At the scalar-relativistic r2SCAN level, the V + Cd system (two neutral atoms in free space) (lowest state identified, negative values mean the cadmium end is negative) shows a dipole moment (0.6 Å apart) of -3.28 D, a dipole moment (0.7 Å apart) of -2.73 D, a dipole moment (0.8 Å apart) of -2.60 D, a dipole moment (0.9 Å apart) of -2.91 D, a dipole moment (1 Å apart) of -3.45 D and a dipole moment (1.1 Å apart) of -4.06 D. At the r2SCAN meta-GGA level, the Lu adatom on Al-terminated C15 Al2Lu(111) (ideal cut, lowest-energy termination) (remark: not checked against measurements; uses lower magnetic states in which it wasn't relaxed) shows an effective formation energy (against the bulk, stoichiometric crystal at 300 °C) of 0.51 eV. At the transition-state theory on optB88-vdW//r2SCAN+rVV10 level, the reaction Ru(tmm)(CO)3 → Ru(tmm)(CO)2* + CO* (Ru(tmm)(CO)3 = tricarbonyl(trimethylenemethane)ruthenium) at a full inhibitor layer of aniline (bound by aniline → C6H6N* + ½ H2; 5.4 per nm²) on bare Cu(111) (1.48 nm² cell, gas at 10 Pa) (remark: not checked against measurements; a higher saddle may lie on the way; a surface atom is drawn up, over an unknown barrier; an unconfirmed saddle; the product can fall back, so it assumes a further step that takes 1 s; with estimated vibrations) shows a log10 of the net rate per site in s⁻¹, ignoring competing reactions (150 °C) of -29.5, a log10 of the net rate per site in s⁻¹, ignoring competing reactions (250 °C) of -26.4 and a log10 of the net rate per site in s⁻¹, ignoring competing reactions (350 °C) of -24.3. According to r2SCAN+rVV10, a wurtzite Al0.67Sc0.33N(0001) capacitor with short-circuited Al(111) electrodes (8 cation planes thick, ordered alloy with zigzag chains of the rarer cation, fcc Al strained to fit the film, abrupt single-domain model, with 1/3 H added for each outermost cation at its top interface, polarized away from the top interface) (remark: not checked against measurements; an electrode reconstructed) has an out-of-plane polarization in the film's middle as a share of the bulk's of 101 %. At the rev-vdW-DF2 level, the reaction Ru(acac)2(CO)2* + O* → Ru(CH3C(O)CHC(CH2)O)(acac)(CO)2* + OH* on Ru(10-15) (acac: acetylacetonate) (remark: this method missed its lab check; a lower path, on which other bonds change too, may exist) shows an activation barrier from the separately adsorbed reactants of 1.36 eV. According to r2SCAN+rVV10, the reaction O-H* + Si2H6 → O-SiH3* + SiH4 on amorphous SiO2 with 4.1×10¹⁴ OH/cm² (cell footprint 1.45 nm²) (remark: an unconfirmed saddle; one patch of a glass that a learned potential made; the slab has a lower form) has a Bader charge of the reacting O atom at the transition state of -1.55 e and a Bader charge of the reacting H atom at the transition state of 0.53 e. At the HSE06 on r2SCAN geometries level, an extra Mo atom in phosphosilicate glass with one P to eight Si (charge +1, Fermi level at mid-gap, mean over cells' lowest sites) (remark: not checked against measurements; the glass is a bond-switching model; this method may prefer other sites) shows a solution energy (against a free Mo atom) of -1.99 eV. According to r2SCAN + T-matrix and Boltzmann transport, a Sn substitutional on Si in zinc-blende Ge0.5Si0.5 (ordered structure, neutral charge state, defect concentration 1×10²⁰ cm⁻³) (remark: this method missed its lab check; the real, disordered material conducts heat much less well) has a mean phonon-defect scattering rate from the mass change alone (0.5 THz) of 0.016 ns⁻¹, a mean phonon-defect scattering rate from the mass change alone (1 THz) of 0.30 ns⁻¹, a mean phonon-defect scattering rate from the mass change alone (1.5 THz) of 2.3 ns⁻¹, a mean phonon-defect scattering rate from the mass change alone (2 THz) of 18 ns⁻¹, a mean phonon-defect scattering rate from the mass change alone (3 THz) of 52 ns⁻¹ and a mean phonon-defect scattering rate from the mass change alone (4 THz) of 25 ns⁻¹. At the ωB97M-V/SMD//B3LYP-D4 level, the aqueous cleavage of the Si-O bond of Si(NH2)(OH)2-OSiH3 (a cluster model of silicon oxynitride) by HF (3 further explicit waters, etchant at 1 mol/L, an alternative to the lowest path found, associative path) (remark: this method missed its lab check) shows a Gibbs energy barrier at 25 °C (largest rise from the reactants or any minimum reached first) of 88.2 kJ/mol. At the HSE06 on r2SCAN geometries level, an O atom (bonded to 1 In, 1 Ga and 2 Zn; to 1 Ga and 2 Zn without the defect; 3.61 Å from the defect) at interstitial H (charge -1; as a hydroxyl; nearest metals Ga at 2.3 Å, Ga at 2.5 Å, Zn at 2.8 Å, In at 2.9 Å and In at 3.0 Å) in InGaZnO4 in the amorphous state (remark: such values missed their lab check; a learned potential made the glass; it may ionize in a larger cell; metals trap two of the electrons, and in HSE06 such forms are almost never as stable as charge +1; includes a lasting rearrangement of the glass; the sign means little, as η is near 1) shows a quadrupole coupling C_Q of ¹⁷O of 2.06 MHz. According to a collision-limit estimate on ωB97M-V//PBE0-D3(BJ), the gas-phase reaction AlH3(NMe3) → AlH2(NMe3) + H (remark: not checked against measurements) has a log10 of an upper bound on the high-pressure rate constant in s⁻¹ (200 °C) of -24.8, a log10 of an upper bound on the high-pressure rate constant in s⁻¹ (300 °C) of -17.5 and a log10 of an upper bound on the high-pressure rate constant in s⁻¹ (400 °C) of -12.3. At the r2SCAN on r2SCAN+rVV10 geometries level, a surface Hf atom (bonded to 6 O, and to N of the adsorbate; 3.0 Å below the adsorbate-free surface's top heavy atom) beside the adsorbed product of the step O-H* + Hf(NMe2)4 → O-Hf(NMe2)3* + HNMe2 on amorphous HfO2 with 6.7 OH per nm² (coverage 0.84 per nm²) (remark: one small patch, and a learned potential made the glass; the product may have lower forms) shows a Bader charge of Hf (ground state) of 2.66 e and a Bader charge of Hf (with the core hole, counting its charge) of 2.78 e. According to ωB97M-V//ωB97X-D3(BJ), gaseous SiCl3I (name: trichloroiodosilane) has a vertical ionization energy of 10.10 eV and an adiabatic ionization energy of 9.71 eV. At the r2SCAN-D4//rev-vdW-DF2 level, solid Sn(tBu)2(C5H4NSe)2 (C5H4NSe has SMILES [Se-]c1ccccn1) (molecular crystal, space group C2, 1 formula unit per primitive cell) (remark: the same calculation in rev-vdW-DF2 missed its lab check on differences between like compounds) shows a static sublimation energy (no vibrations) of 134.6 kJ/mol, a sublimation enthalpy at 298 K of 131.5 kJ/mol and a D4 dispersion part of the static sublimation energy of 89.4 kJ/mol. At the RPBE level, a pair made of a monovacancy and Mn at a substitutional site in fcc iridium in Fm-3m (in the energetically most favorable arrangement on its migration route) shows a local moment on the solute of 3.0 μB and a change in the total moment from the defect of 2.3 μB. According to B3LYP-D4/C-PCM, the second intermediate in the aqueous cleavage of the Si-N bond of Si(CH3)(NH2)2-NHSiH3 (a cluster model of SiCN) by H3PO4 (3 further explicit waters, etchant at 1 mol/L, associative path; at this point: adduct) has a Si-N distance (bond to the leaving group) of 1.727 Å, a Si-O distance (new bond) of 1.681 Å and an angle between the new bond and the bond to the leaving group of 121 degrees. According to r2SCAN-D4/SMD//B3LYP-D4, the aqueous wet-etch step in which water, with help from HF, breaks the Si-F bond of the fluorinated SiO2 model cluster Si(OSiH3)(OH)2-F (3 additional explicit water molecules, 1 M etchant, associative pathway, not the lowest path found) (remark: this method missed its lab check) has a Gibbs energy barrier at 25 °C (largest rise from the reactants or any minimum reached first) of 73.7 kJ/mol. According to DFT (PBEsol), the (3 2 0) ruthenium aluminide surface in Pm-3m (unreconstructed stepped surface with (110) terraces, edge termination favoured by PBEsol at midpoint chemical potentials, minimum coordination number 8 (on Al), Al-enriched by 0.5 atoms per period vs. bulk and terraces) (remark: not checked against measurements) has a work function of 4.5 eV. According to HSE06-D3(BJ) on r2SCAN+rVV10 geometries, one CO2 molecule on free-standing monolayer h-BN with a triangular nine-atom hole (six B and three N) whose 9 rim atoms each carry one H (at the transition state for passing through) has a calculated gap between the filled and empty levels at Γ (in a periodic sheet of 96 atoms) of 5.26 eV. According to ωB97M-V without VV10//ωB97X-D3(BJ), gaseous HCNH (name: iminomethyl radical) (remark: not checked against measurements) has a mean static electronic polarizability of 3.41 Å³. According to r2SCAN with half a core hole, an O atom (neighbours Zn at 1.99 Å (which has 3 O), In at 2.08 Å (5 O), In at 2.11 Å (5 O), Zn at 2.42 Å (4 O); 2.39 Å from the defect) at an O vacancy (charge 0; the missing O was bonded to 1 In and 3 Zn; nearest metals Zn at 1.5 Å, Zn at 1.7 Å, Zn at 1.7 Å, Zn at 2.7 Å and In at 3.0 Å) in amorphous InZnO_x (In/Zn = 1/1) (1 eV broadening applied, energy calibrant: measured ZnO peak) (remark: not checked against measurements; a learned potential made the glass; it may ionize in a larger cell; includes a lasting rearrangement of the glass) has a peak cross-section of the O K-edge absorption (1st of 2 peaks) of 0.96 Mb and a peak cross-section of the O K-edge absorption (2nd of 2 peaks) of 0.62 Mb. According to HSE06 hybrid DFT, O2 as a molecular interstitial in an amorphous oxide with cation composition In:Zn = 1:5 (at a site beside a void where it rests at charge 0 as a triplet O2 molecule, with O bonded to Zn at 2.27 Å, and O bonded to Zn at 2.34 Å, Zn at 2.50 Å) (remark: a learned potential made the glass; not checked against measurements, and a related check on crystals missed; one site in one model) has an effective correlation energy U of 1.02 eV. At the transition-state theory on rev-vdW-DF2//r2SCAN+rVV10 level, the reaction O-H* + HfCl4 → O-HfCl3* + HCl at a full inhibitor layer of aniline (bound by aniline + OH* → C6H6N* + H2O; 3.6 per nm²) on wz-CoO(0001) with 5.7 bridging OH nm⁻², as a model of the native oxide on cobalt (1.40 nm² periodic slab, gas held at 10 Pa) (remark: not checked against measurements; a higher saddle may lie on the way; from a constrained structure, not a true saddle; the rate leaves out the wait in a deeper state, so may be far too fast; this method nearly closes the oxide's gap; with estimated vibrations) shows a log10 of the net rate per site in s⁻¹, ignoring competing reactions (150 °C) of 1.2, a log10 of the net rate per site in s⁻¹, ignoring competing reactions (250 °C) of 3.4 and a log10 of the net rate per site in s⁻¹, ignoring competing reactions (350 °C) of 4.0. At the ωB97M-V//ωB97X-D3(BJ) level, the gas-phase dissociative electron attachment e⁻ + Si(vinyl)Cl → SiCl⁻ + C2H3 (remark: not checked against measurements) shows a thermochemical threshold energy at 0 K of 2.55 eV. At the r2SCAN+rVV10 level, Pca2₁ Hf0.5Zr0.5O2 with 3.12% Ca on cation sites, compensated by vacancies on 1.56% of O sites ((001) epitaxial film, biaxial strain of +2%, alloy modelled by one Zr16Hf15CaO63 SQS, spatially uniform switching by oxygen transit through the metal planes, via Pbcm) (remark: this method missed its lab check; real films switch at far lower fields) shows an intrinsic coercive field from the path's steepest slope (forward) of 16.1 MV/cm and an intrinsic coercive field from the path's steepest slope (backward) of 16.0 MV/cm. According to rev-vdW-DF2, H out-diffusion at the stepped Mo(321) surface (least strongly bound atom of the H adlayer (10.8 nm⁻², 6 per cell), from its lowest-energy site within 2.15 Å below the surface to its lowest-energy adsorption site, other adatoms remaining on the surface) (remark: not checked against measurements; a lower route may have been missed) has an overall barrier (without zero-point energy) of 0.26 eV, a zero-point correction to the barrier of -0.03 eV and a rate prefactor (300 °C) of 1e+13 s⁻¹. According to rev-vdW-DF2, Al(CH3)2Br adsorbed on Al-terminated γ-TiAl(110) has a shortest bond from adsorbate Al to surface Al of 2.65 Å, a shortest bond from adsorbate Al to surface Ti of 2.77 Å, a shortest bond from adsorbate Br to surface Al of 2.52 Å, a shortest bond from adsorbate C to surface Al of 2.12 Å, a Al-Br bond length within the adsorbate of 2.62 Å and a longest Al-C bond length within the adsorbate of 2.34 Å. At the ωB97M-V without VV10//ωB97X-D3(BJ) level, gaseous SnMeF3 (name: trifluoro(methyl)tin) (remark: not checked against measurements) shows a mean static electronic polarizability of 7.03 Å³. At the LAK on r2SCAN geometries level, an O atom (bonded to 1 In and 3 Zn; to 4 Zn without the defect; 3.60 Å from the defect) at an O vacancy (charge +2; the missing O was bonded to 1 In and 3 Zn; nearest metals In at 2.1 Å, Zn at 2.3 Å, Zn at 2.7 Å, Zn at 3.1 Å and Zn at 3.2 Å) in amorphous In-Zn oxide (In:Zn = 1:3) (remark: such values missed their lab check; a learned potential made the glass) shows a quadrupole coupling C_Q of ¹⁷O of 3.54 MHz. According to rev-vdW-DF2, Al(CH3)3Cl adsorbed on the Al-terminated θ-CuAl2(001) surface (remark: this method missed its lab check; some starts fell apart, so it may be short-lived) has a formation energy (against Al(s), CH4(g), HCl(g) and H2(g)) of -0.45 eV. According to rev-vdW-DF2, F_ad on the Ni/Si-terminated (111) facet of NiSi has a zero-point energy change on adsorption of 0.06 eV, a net Bader charge on the adsorbate of -0.86 e, a work function change on adsorption (one adsorbate per 1.16 nm²) of 0.18 eV and a highest harmonic wavenumber of the adsorbate of 619 cm-1. According to rev-vdW-DF2, CH2CH on the (211) surface of rhodium has a net Bader charge on the adsorbate of -0.19 e, a work function change on adsorption (one adsorbate per 1.07 nm²) of -0.23 eV and a highest harmonic wavenumber of the adsorbate of 3061 cm-1.